Computed values

amorphous indium zinc oxide with an atomic In:Zn ratio of 5:1, O atom (bonded to 2 In and 2 Zn; 2.48 Å from the defect) at interstitial H (charge -1; as H on metal; nearest metals In at 1.8 Å, Zn at 1.9 Å, In at 2.8 Å, Zn at 2.9 Å and In at 2.9 Å); r2SCAN meta-GGA (remark: such values missed their lab check; a learned potential made the glass; usually not the lowest form at this charge); C_Q(¹⁷O) 2.54 MHz; quadrupolar asymmetry 0.89